Calculated properties

[RPBE//rev-vdW-DF2] dissociation of adsorbed CH3C(CH)C(CH2)CH3 into adsorbed CH3C(CH)C(CH)CH3 and H on Ru(10-11) (remark: not checked against measurements): surface reaction energy ΔE, each adsorbate in its own cell = -0.52 eV